Calculated properties

Calculations on InCo2AsP (space group Fmm2) with MACE-MPA-0 (machine-learned potential) (remark: doubtful: it relaxed to a cell whose proportions differ from the given one's by over 8%) yield a formation energy of -0.16 eV per atom.

With r2SCAN, we obtain for V3In (space group Cmcm) (with the lattice vectors of V3Al) a bulk modulus of 236 GPa.

Calculations on Lu2O (space group P-3m1) with PBEsol yield a volume of 18.0 Å³ per atom.

With PET-OMAD-S+D3(BJ) (machine-learned potential), we obtain for Mg3Cd2S2Te3 (space group Cm) a volume of 28.0 Å³ per atom.

Calculations on Nb2W2CN2 (space group C2) (atomic ordering with C2 symmetry) with r²SCAN+SOC (remark: doubtful: it includes the strain energy of another functional's geometry) yield an energy relative to the Imm2 order of -13.98 meV/atom.

With PBEsol, we obtain for LaHO2 (space group P21/m) a volume of 13.1 Å³ per atom.

Calculations on LaY2B6 (space group R-3m) ((0001) plane strained biaxially by +3%, remaining dimensions unchanged) with r2SCAN yield a mean distance to the nearest neighbour of 2.131 Å, a shortest distance from Y to its first shell of neighbours of 2.792 Å and a longest distance from Y to its first shell of neighbours of 2.799 Å.

With PBEsol, we obtain for PtRuNiSi3 (space group Pm) a calculated band gap of 0.00 eV.

With r2SCAN, we obtain for Pb2P3O10 (space group Cm) a volume of 13.3 Å³ per atom.

With HSE06, we obtain for MoGa12 (space group Im-3) a calculated band gap of 0.00 eV.

With r2SCAN, we obtain for silver aluminate (AgAlO2) (space group Pna2_1) (uniaxially strained by +0.5% along [010]) a median energy of the optical transitions of 8.403 eV, an energy relative to the unstrained cell of 0.090 meV/atom and a uniaxial stress, positive in tension of 0.510 GPa.

Calculations on Na2ScBiSe2S2 (space group P2/m) with v2-sregTM (remark: doubtful) yield a mean electron effective mass of 0.80 electron masses.

Calculations on HfSb (space group Cmcm) with PBEsol yield a volume of 22.2 Å³ per atom.

Calculations on ScIrCo2 (space group P4/mmm) with PBEsol yield a volume of 12.9 Å³ per atom.

With r2SCAN, we obtain for Sc3UCo6Ge2 (space group P3m1) (under biaxial strain of +2% in the (0001) plane) a strain normal to the (0001) plane of -1.476 %.

Calculations on In3GaP4 (space group R-3m) (at 6 GPa) with r2SCAN (remark: doubtful) yield a density of states within about 0.2 eV of the Fermi level of 0.429 states/eV per atom.

Calculations on IrCo2Pd2 (space group P4/n) with PBEsol yield a calculated band gap of 0.00 eV.

Calculations on Zr5Cu3 (space group P4/mmm) (+1% biaxial strain in the (001) plane) with PBEsol yield a reflectance at 589 nm of 57.77 %, a refractive index at 589 nm of 3.083, an extinction coefficient at 589 nm of 3.539, a refractive index at 193 nm of 1.248 and an extinction coefficient at 193 nm of 2.042.

With TASK, we obtain for Ga4N3P (space group Cm) an onset of strong absorption (10 per μm) of 3.740 eV, a reflectance at 589 nm of 19.37 %, a refractive index at 589 nm of 2.567, an extinction coefficient at 589 nm of 0.109, a refractive index at 193 nm of 2.729 and an extinction coefficient at 193 nm of 1.407.

With r²SCAN+SOC, we obtain for Ba3BiAs4 (space group Immm) (+2.25% [001] uniaxial strain, lateral dimensions fixed) (remark: doubtful) a density of states within about 0.2 eV of the Fermi level of 0.382 states/eV per atom.

With r2SCAN, we obtain for potassium hexafluorotechnetate(IV) (K2TcF6) (space group P-3m1) a calculated band gap of 0.00 eV.

With PBEsol, we obtain for ReNiSn (space group P-43m) (under an applied pressure of 10 GPa) a reflectance at 589 nm of 55.38 %, a refractive index at 589 nm of 3.790, an extinction coefficient at 589 nm of 3.321, a refractive index at 193 nm of 1.427 and an extinction coefficient at 193 nm of 2.555.

With MACE-MPA-0+D3(BJ) (machine-learned potential), we obtain for C10H10O4Te2 (space group P-1) (under an applied pressure of 0.5 GPa) a volume of 11.5 Å³ per atom.

With GFN1-xTB (tight binding), we obtain for Ga4Al3SbAs6 (space group R3m) a volume of 23.6 Å³ per atom.